compound & space group & system & theory & result \\
\hline
orthorhombic zinc germanium nitride(1 0 0) slab & Pna21, No. 33 & t_film = 8.3 Å & PBE+D3 & E_vac − E_CBM 4.11 eV \\
BaLaGaO4(1 0 0) slab & I4mm, No. 107 & t_film = 9.9 Å & PBE & mean NN distance 2.137 Å; film thickness measured between the outermost atomic centers 8.513 Å; shortest nearest-neighbor distance 1.863 Å \\
Fe2Co & - & thin film exposing the (010) face, ~8 Å slab cut parallel to the {110} planes of the cubic parent structure & r2SCAN & density of states within about 0.2 eV of the Fermi energy 0.556 states/eV per atom; near-EF spin polarization -59.26 %; largest on-site spin moment 2.950 Bohr magnetons \\
RuFeS4 & P2/m, No. 10 & neutral Ru vacancy defect, 24-atom supercell, +1.5% in-plane biaxial strain, (010)-oriented in the ordered crystal's frame & PBE & calculated HOMO-LUMO energy gap ΔEHL 0.000 eV \\